## bare TiN(100) surface, Cl atom (bonded to Hf, and to Ti of the surface; one of 2 alike) of intact adsorbed HfCp2Cl2, θ = 0.86 nm⁻²
RPBE ΔSCF on r2SCAN+rVV10 geometries results
remark: its lab check passed, but had no case like this
Cl 2p3/2 binding energy (referenced to the Fermi level, calibrated to one measured line): 199.46 eV

## (-111)-oriented monoclinic ZrO2 after surface hydroxylation (4.5 × 10¹⁴ OH/cm² in bridging sites), Cl atom (in Cl4Ta; bonded to Ta) of the adsorbed product of the step O-H* + TaCl5 → O-TaCl4* + HCl, θ = 0.75 nm⁻²
PBEsol ΔSCF on r2SCAN+rVV10 geometries results
remark: its lab check passed, but had no case like this; the product may have lower forms
binding energy E_b of the chlorine 2p3/2 level with respect to the vacuum level of the surface without adsorbates (calibrated to one measured line): 203.16 eV

## Si0.5Ge0.5(100)-(2×1), with one Cl on each dimer atom, Cl atom (bonded to Si of the surface) of reacted ClF3 (split into Cl (on Si) and 3 × F (on Si)), coverage 0.82 per nm²
HSE06 ΔSCF on r2SCAN+rVV10 geometries results
remark: one random arrangement of the alloy; other products may be lower
binding energy E_b of the chlorine 2p3/2 level with respect to the vacuum level of the surface without adsorbates (calibrated to one measured line): 205.38 eV

## bare monoclinic HfO2(001), Cl atom (bonded to Zr, and to 2 Hf of the surface) of intact adsorbed ZrCl4, coverage 0.95 per nm²
PBEsol ΔSCF on r2SCAN+rVV10 geometries results
remark: its lab check passed, but had no case like this; the surface is metastable, as it has a lower form; partly dissociated, with a bond stretched by over 18%; a bond of the surface opens
binding energy E_b of the chlorine 2p3/2 level with respect to the vacuum level of the surface without adsorbates (calibrated to one measured line): 205.01 eV

## CoSi2(111) (bare, Si-Co-Si termination), Cl atom (bonded to Si and Co of the surface) of reacted PCl3 (split into P (on Co and Si), 2 × Cl (on Si) and Cl (on Co and Si)), θ = 0.91 nm⁻²
PBEsol ΔSCF on r2SCAN+rVV10 geometries results
remark: its lab check passed, but had no case like this; other products may be lower
Cl 2p3/2 binding energy (referenced to the Fermi level, calibrated to one measured line): 199.20 eV

## am-SiO2 with a surface OH concentration of 4.1 per nm², Cl atom (in Cl3Nb; bonded to Nb; accepting an H bond from O; Cl-Nb 2.37 Å) of the adsorbed product of the step O-H* + O-NbCl4* → (O)2NbCl3* + HCl (earlier: NbCl5 binds at O-H and loses Cl as HCl), θ = 0.69 nm⁻²
PBEsol ΔSCF on r2SCAN+rVV10 geometries results
remark: its lab check passed, but had no case like this; one small patch, and a learned potential made the glass; the surface is metastable, as it has a lower form; the product may have lower forms
binding energy E_b of the chlorine 2p3/2 level with respect to the vacuum level of the surface without adsorbates (calibrated to one measured line): 204.71 eV

## Al2O3 on the cation-terminated (001) face of In0.5Ga0.5As, added Cl atom (bonded to 1 Ga at 2.26 Å; 0.5 Å into the amorphous Al2O3 from the interface) at a Ga dangling bond (backed by two As and one O) with added Cl (charge 0; 0.1 Å into the In0.5Ga0.5As from the interface) in a stack
PBEsol ΔSCF on HSE06 geometries results
remark: atoms' shifts narrowly missed their lab check; one small model of the interface; the alloy is an ordered stand-in
Cl 2p3/2 BE referenced to the In0.5Ga0.5As VBM (calibrated to a single experimental peak): 198.23 eV

## La2O3(0001) (hexagonal phase, clean surface), Cl atom (bonded to 2 La of the surface; accepting an H bond from O) of reacted HCl (split into Cl (on La) and H (on O)), θ = 0.83 nm⁻²
HSE06 ΔSCF on r2SCAN+rVV10 geometries results
remark: its lab check passed, but had no case like this; other products may be lower; a little less sure, as it converged slowly
binding energy E_b of the chlorine 2p3/2 level with respect to the vacuum level of the surface without adsorbates (calibrated to one measured line): 202.52 eV